{"compound": "YIrZn", "space_group": "Cmcm", "system": "neutral Ir vacancy, 36-atom cell, from the pure elements", "method": "PET-MAD-S 1.6 (machine-learned potential)", "formation enthalpy [eV]": 1.89}
{"compound": "Cu₃Ir", "space_group": "P6₃/mmc", "system": "Cᵢ⁰ defect, 24-atom cell, Cu-rich", "method": "r2SCAN+SOC", "formation enthalpy [eV]": 0.72}
{"compound": "Ir₆Ti₂B", "space_group": "P4/mmm", "system": "V_B⁰ defect, 36-atom cell, from the pure elements", "method": "GAM", "remark": "doubtful: it includes the strain energy of another functional's geometry", "formation enthalpy [eV]": -0.63}
{"compound": "PtPd2Ni5", "space_group": "Pmm2", "system": "neutral Ni vacancy (site 4 of 5), 32-atom cell, from the pure elements", "method": "r2SCAN+rVV10", "remark": "doubtful: it includes the strain energy of another functional's geometry", "formation enthalpy [eV]": 1.12}
{"compound": "ZnTi₁₀Sb₅", "space_group": "C2", "system": "V_Ti⁰ defect (15-fold site), 32-atom cell, from the pure elements", "method": "r2SCAN+SOC", "remark": "doubtful: it includes the strain energy of another functional's geometry", "formation enthalpy [eV]": 1.67}
{"compound": "Cu₄Au₂Pt", "space_group": "I4/mmm", "system": "Cuᵢ⁰ defect, 28-atom cell, from the pure elements", "method": "PET-MAD-S 1.6 (machine-learned potential)", "formation enthalpy [eV]": -0.47}
{"compound": "WSn₃Cd₃O₁₂", "space_group": "R3", "system": "Oᵢ⁰ defect, 38-atom cell, from the pure elements", "method": "HSE", "formation enthalpy [eV]": 1.07}
{"compound": "CuRhMg₂Ba₄", "space_group": "P6̄m2", "system": "Mg_Cu⁰ defect, 32-atom cell, from the pure elements", "method": "GGA-PBEsol", "formation enthalpy [eV]": 0.51}
{"compound": "Y4Pd3Cu", "space_group": "Pmm2", "system": "neutral Pd-on-Cu antisite, 32-atom cell, from the pure elements", "method": "DFT-LDA", "remark": "doubtful: it includes the strain energy of another functional's geometry", "formation enthalpy [eV]": -1.49}
{"compound": "TiZr₂S₆", "space_group": "P3̄m1", "system": "V_S⁰ defect (site 1 of 3), 36-atom cell, from the pure elements", "method": "rVV10", "formation enthalpy [eV]": 2.27}
{"compound": "Zr3IrGa5", "space_group": "P31m", "system": "neutral Ga vacancy (12-fold site), 27-atom cell, from the pure elements", "method": "r²SCAN", "formation enthalpy [eV]": 1.81}
{"compound": "Pt₄Ti₃ZrSi₄", "space_group": "Pm", "system": "V_Ti⁰ defect (site 1 of 3), 24-atom cell, from the pure elements", "method": "r²SCAN", "formation enthalpy [eV]": 3.05}
{"compound": "Cs4Cu2SbBi", "space_group": "Amm2", "system": "neutral Sb vacancy, 32-atom cell, from the pure elements", "method": "HSE", "remark": "doubtful: it includes the strain energy of another functional's geometry", "formation enthalpy [eV]": 3.37}
{"compound": "In₃Ag₈Sr₃", "space_group": "C2/m", "system": "V_In⁰ defect (next to 4 Ag and 4 In), 28-atom cell, from the pure elements", "method": "r²SCAN", "formation enthalpy [eV]": 0.98}
{"compound": "bismuth sulfobromide (BiSBr)", "space_group": "P2₁/m", "system": "V_S⁰ defect, 24-atom cell, from the pure elements", "method": "MACE-MPA-0+D3(BJ) (machine-learned potential)", "formation enthalpy [eV]": 1.94}
{"compound": "SnTiSe₂Te₂", "space_group": "P2/m", "system": "V_Se⁰ defect, 24-atom cell, from the pure elements", "method": "r2SCAN+D3(BJ)", "formation enthalpy [eV]": 1.08}